First-principles data

| formula | space group | case | method | remark | result |
|---|---|---|---|---|---|
| Sn2GeSi3N8 | R3m, No. 160 | neutral vacancy on the silicon sublattice, cell size N_atoms = 28 | GGA-PBEsol | doubtful: the moment doesn't fit the electron count, so bands are partly filled on this k-mesh | total spin moment per cell 2.345 μB; highest spin moment of any atom 0.379 μB |
| MgCd3Se4 | P3m1, No. 156 | neutral vacancy on the magnesium sublattice, cell size N_atoms = 32 | PBEsol+SOC | doubtful: the moment doesn't fit the electron count, so bands are partly filled on this k-mesh | total spin moment per cell 1.8 μB; highest spin moment of any atom 0.307 μB; maximum absolute m_orb over all atomic sites 0.023 μB |
| CsK4CuO2Se | P4/mmm | F substituting for O, 1 in 8 | DFT-LDA | doubtful | total spin moment per cell 0.000 μB; highest spin moment of any atom 0.000 μB |
| low-pressure Mg3BN3 | - | copper replacing boron, 1 in every 6 substituted | r²SCAN | - | total spin moment per cell 2 μB; highest spin moment of any atom 0.447 μB |
| SrAg6F8 | R-3, No. 148 | oxygen replacing fluorine (7-fold site), 1 in every 24 substituted | DD-RSH-CAM | - | total spin moment per cell 1 μB; highest spin moment of any atom 0.618 μB |
| η-Mn3N2 | - | platinum replacing manganese (5-fold site), 1 in every 24 substituted | HSE | - | total spin moment per cell 5.045 μB; highest spin moment of any atom 4.095 μB |
| Li2In2STe3 | C2, No. 5 | bismuth replacing tellurium (site 1 of 2), 1 in every 12 substituted | N12 | - | total spin moment per cell 1.001 μB; highest spin moment of any atom 0.309 μB |
| AgBiCr2O8 | I-4, No. 82 | vanadium replacing chromium (site 1 of 2), 1 in every 8 substituted | DD-r2SCANH | - | total spin moment per cell 1 μB |